Computed values

potassium copper selenide (KCuSe) (space group No. 194), (112̄0) face, film thickness 6.2 Å | DFT (r2SCAN) | electron affinity 2.29 eV
SrPb₂O₂Cl₂ (space group No. 12), sheet, 1-layer slab | DFT (r2SCAN) | electron affinity 2.85 eV
barium osmium fluoride (BaOsF₆) (space group No. 166), (112̄0) face, film thickness 3.8 Å | r2SCAN+rVV10 | electron affinity 4.46 eV
Sr2In2O5, (100) film, about 14 Å thick (on the ordered crystal's own axes), with Ba for the outermost Sr | HISS | electron affinity 1.18 eV
WSTe (space group Imm2), sheet, 2 layers | r2SCAN+D3(BJ) | electron affinity 3.77 eV
cesium rubidium indium oxide (CsRbIn₂O₂) (space group No. 8), (0 1 0) face, film thickness 5.3 Å | r2SCAN+D3(BJ)-ATM (remark: doubtful: the cells may differ in a second way, such as a distortion that only some of them made, so their differences needn't come from the stated change) | electron affinity 2.09 eV
copper indium disulfide (space group No. 160), (112̄0) face, film thickness 3.9 Å | DFT (PBEsol) | electron affinity 4.05 eV [experiment: CuInS2 (chalcopyrite, I-42d): electron affinity = 4.04 eV]
LaTeO4F (space group C2/m), (110) surface, 11.8 Å film | HISS | electron affinity 4.65 eV
RhClI2, Se substituting for I in a sheet, 1 in 16 | DFT (PBEsol) | electron affinity 5.12 eV
calcium thallium iodide (CaTl₂I₄) (space group No. 12), (1 0 0) face, film thickness 19.6 Å | hybrid DFT (HSE06) (remark: doubtful: the cells may differ in a second way, such as a distortion that only some of them made, so their differences needn't come from the stated change) | electron affinity 2.81 eV
Ca₂PN₃ (space group No. 64), (0 0 1) face, film thickness 5.6 Å | hybrid DFT (HSE06) | electron affinity 1.51 eV
potassium thallium gold telluride (KTlAu₂Te₂) (space group No. 164), (112̄0) face, film thickness 4.7 Å | MS0 | electron affinity 3.44 eV
titanium ruthenium oxide (TiRuO₃) (space group No. 11), (0 0 1) face, film thickness 13.4 Å | DFT (PBEsol) | electron affinity 4.60 eV
KHI₂ (space group No. 140), (1 0 0) face, film thickness 3.9 Å | HSE12s | electron affinity 2.01 eV
beryllium cadmium oxide (BeCdO₂) (space group No. 122), (1 1 0) face, film thickness 9.8 Å | TASK | electron affinity 2.86 eV
Mo₃S₂Se₄, As-on-S substitution (site 2 of 2) in a sheet, dopant: As, 16.7% | DFT (r2SCAN) (remark: doubtful) | electron affinity 5.37 eV
CaMnCl6, sheet | HISS | electron affinity 6.15 eV
calcium copper arsenide (CaCuAs) (space group No. 109), (1 1 0) face, film thickness 4.3 Å | DFT (PBEsol) | electron affinity 3.83 eV
chalcopyrite cadmium silicon diphosphide, (1 1 0) face, film thickness 10.0 Å | hybrid DFT (HSE06) | electron affinity 4.16 eV
bismuth sesquioxide (space group No. 60), (0 1 0) face, film thickness 7.8 Å | hybrid DFT (HSE06) | electron affinity 1.86 eV
InGa₄As₄Sb (space group No. 44), (1 0 0) face, film thickness 8.3 Å | HSE12 | electron affinity 3.64 eV
Mg₃SeTe₂ (space group No. 9), (0 1 0) face, film thickness 13.3 Å | hybrid DFT (HSE06) | electron affinity 3.06 eV
ThCuPO (space group P4/nmm), (100) surface, 3.9 Å film | hybrid DFT (HSE06) | electron affinity 3.60 eV
CsSnFBr2 (space group P21/m), (010) surface, 6.6 Å film | vdW-DF3-opt1 (remark: doubtful: the cells may differ in a second way, such as a distortion that only some of them made, so their differences needn't come from the stated change) | electron affinity 2.68 eV
Ga₂Al₃AsSb₄ (space group No. 8), (0 1 0) face, film thickness 6.4 Å | sX-LDA | electron affinity 4.92 eV
Li₄CuNBr₂ (space group No. 71), (1 0 0) face, film thickness 3.6 Å | WC | electron affinity 2.37 eV
scandium orthotantalate (space group No. 31), (1 0 0) face, film thickness 7.8 Å | DFT (r2SCAN) | electron affinity 2.62 eV
Mn₂CuAs₂O₈ (space group No. 2), (0 0 1) face, film thickness 18.5 Å | hybrid DFT (HSE06) | electron affinity 4.49 eV
Mg₂STe (space group No. 122), (1 1 0) face, film thickness 6.4 Å | TPSS | electron affinity 3.02 eV
lead tin sulfide (Pb₄SnS₅) (space group No. 87), (1 1 0) face, film thickness 13.1 Å | WC | electron affinity 3.27 eV
AgIn₂AsSe₂ (space group No. 119), (1 0 0) face, film thickness 4.3 Å | r2SCAN+D3(BJ)-ATM | electron affinity 4.17 eV
cesium magnesium chloride (Cs₂MgCl₄) (space group No. 139), (1 0 0) face, film thickness 12.6 Å | MVS | electron affinity 0.73 eV